Simulation summary

Calculations on Pd3Mg7 [Im-3m] with r2SCAN yield a theoretical density of 4.104 g/cm3, an average nearest-neighbour interatomic distance of 2.706 Å, a unit cell dimension a of 9.252 Å and a mean radius of the first coordination shell around the magnesium site of 2.799 Å.
Experimentally, SnS (Pnma) has a formation enthalpy of -100 kJ/mol (298 K). Calculations on SnS [P63mc, no. 186] with MACE-MPA-0 (machine-learned potential) (remark: doubtful) yield an E_f of -0.30 eV per atom.
With PBEsol, we obtain for Au2BaGe [P63/mmc, no. 194] (same cell size and shape as BaNi2Ge) a calculated bandgap energy of 0.00 eV.
With EAM (force field), we obtain for FeCoPd5 [R3m] (remark: without LO-TO splitting) a highest optical phonon frequency at Γ of 251 1/cm.
Calculations on MnLiTl2H6 [P-3m1, no. 164] with PET-OMat-S (machine-learned potential) (remark: doubtful: it relaxed to a cell whose proportions differ from the given one's by over 8%) yield an elastic stiffness constant C44 of 4.12 GPa, a Poisson's ratio (Hill) of 0.300, an isotropic aggregate VP of 2.132 km s⁻¹, a polycrystalline shear wave velocity of 1.139 km s⁻¹ and a θD^el of 158.5 K.
Calculations on In4AgTa5 [P4/mmm, no. 123] with PBEsol yield a mean atomic volume of 18.5 A^3/atom.
Calculations on TiZrTe4 [P2/m, no. 10] ((100) plane strained biaxially by -2.4%) with r2SCAN+D3(BJ) yield a mean atomic volume of 27.9 A^3/atom.
Calculations on K5CsP2 [P3m1, no. 156] with PBEsol yield an E_f of -0.22 eV per atom.